Q: What does PET-OMat-S+D3(BJ) (machine-learned potential) give for Janus SnSSe (ordered, space group P3m1, 50% unlike pairs)?
A: The energy relative to the P3m1 order with 20% unlike pairs is 3.104 meV/atom.